r²SCAN gives a Hf–Ga defect pair (Hf_Al–Ga_Al) in α-aluminum(III) oxide (charge state +1) an O Bader charge (mean of 3 atoms, 1.5 Å from defect centre) of -1.53 e, an O Bader charge (mean of 3 atoms, 2.8 Å from defect centre) of -1.56 e, an O Bader charge (mean of 3 atoms, 2.9 Å from defect centre) of -1.55 e, an Al Bader charge (mean of 3 atoms, 2.9 Å from defect centre) of 2.52 e and an Al Bader charge (mean of 2 atoms, 3.0 Å from defect centre) of 2.52 e.
RPBE//rev-vdW-DF2 predicts that MoI4 on Si-terminated tetragonal MoSi2(112) with 8.1 preadsorbed Cl atoms per nm² (periodic surface cell of 1.24 square nanometres) (remark: the layer has a lower arrangement that the search missed; may include a further rebuilding of the surface; a rough estimate, and no saddle; the path's top lies elsewhere) has a ΔE_pen of the molecule through the layer, relative to the free gas-phase molecule of 2.80 eV.